Si migration along the Si³⁺–Ge–Si⁴⁺ path (Ge replacing O) at the Si(001)/SiO2 interface (model A, across-type path 4, Si–O–Si angle 131°) by PET-MAD (a learned potential) => energy change ΔE of the diffusion jump -1.52 eV
B hopping along Si⁰-Si²⁺-O at a Si(110)/SiO2 interface, model E (entry 30: Si-Si 2.35 Å, Si-O-Si 138°) with charge +1 by r²SCAN (CP2K, on a learned potential's structure) => energy change ΔE of the diffusion jump -1.50 eV
As jump across Si(II)-O-Si(IV) bridge no. 21 (bond angle 150°) in model B of the SiO2/Si(001) interface at an applied strain of -1.2% by HSE06 (VASP, on relaxed structures, arrangements: 3) => energy change ΔE of the diffusion jump 0.330 eV
O migration along the O–Si⁴⁺–O path at the Si(001)/SiO2 interface under +2.0% strain (model B, around site 12, Si–O–Si angles 138° and 133°) by HSE06 (VASP, on relaxed structures, arrangements: 6, cutoff ev: 600, fock grid: Normal, force limit: 0.015) => energy change ΔE of the diffusion jump -0.470 eV
Si(110)/SiO2 interface (model A) with Si hopping via O-Si⁴⁺-O around site 27 (θ(Si-O-Si) = 143°, 151°) by HSE06 => energy change ΔE of the diffusion jump -1.28 eV
Pb hopping along Si²⁺-S(for O)-Si³⁺ at a rough Si(001)/SiO2 interface (across 22: Si-O-Si 150°) by HSE06 => energy change ΔE of the diffusion jump -0.970 eV
Li hopping along Si⁰-Si²⁺-O at a Si(001)/SiO2 interface, model A (entry 10: Si-Si 2.37 Å, Si-O-Si 138°) at +6.0% strain by HSE06 (CP2K, on relaxed structures, mesh: 1) => energy change ΔE of the diffusion jump -0.600 eV
Na jump across Si(II)-O-Si(IV) bridge no. 15 (bond angle 142°) in model A of the SiO2/Si(001) interface with total charge +1 by r²SCAN (CP2K, on a learned potential's structure) => energy change ΔE of the diffusion jump 1.01 eV
Si⁰–Ge–O diffusion pathway of Pb, with Ge substituted for Si²⁺, in the +2.5%-strained Si(001)/SiO2 interface model A (entry 20: Si–Si distance 2.36 Å, Si–O–Si angle 139°) by PET-MAD (a learned potential) => energy change ΔE of the diffusion jump -1.51 eV
diffusion jump of S across Si(III)–O–Si(IV) unit 45 (Si–O–Si angle of 151°) at the interface of SiO2 with (111)-oriented silicon in model E by r²SCAN (VASP, relaxed, force limit: 0.025) => energy change ΔE of the diffusion jump 0.580 eV
Se hopping along Si⁰-Si²⁺-O at a Si(001)/SiO2 interface, model A (entry 30: Si-Si 2.39 Å, Si-O-Si 141°) by r²SCAN (VASP, relaxed, mesh: 1, repeats: 2x2x1, spin orbit: False) => energy change ΔE of the diffusion jump 0.850 eV
Ge hopping along B(for Si⁰)-Si³⁺-O at a Si(001)/SiO2 interface, model A (entry 25: Si-Si 2.34 Å, Si-O-Si 140°) by HSE06 => energy change ΔE of the diffusion jump -0.460 eV
Si hopping along B(for Si⁰)-Si²⁺-O at a Si(001)/SiO2 interface, model A (entry 24: Si-Si 2.32 Å, Si-O-Si 139°) by HSE06 => energy change ΔE of the diffusion jump -0.970 eV
Ge migrating along the Si⁰–Si³⁺–O path at the Si(001)/SiO2 interface (model A, entry 1, Si–Si distance 2.39 Å, Si–O–Si angle 118°) under +3.2% strain by r²SCAN (CP2K, relaxed, spin orbit: False) => energy change ΔE of the diffusion jump 1.67 eV
B hopping along Si⁰-Si³⁺-S(for O) at a Si(110)/SiO2 interface, model D (entry 1: Si-Si 2.29 Å, Si-O-Si 115°) at -3.0% strain with charge +1 by r²SCAN (VASP, on a learned potential's structure) => energy change ΔE of the diffusion jump -0.540 eV
O–Si⁴⁺–O hop of P in a-SiO2 (model D, site 128, θ(Si–O–Si) = 150°, 133°) by HSE06 (VASP, on a learned potential's structure) => energy change ΔE of the diffusion jump -3.04 eV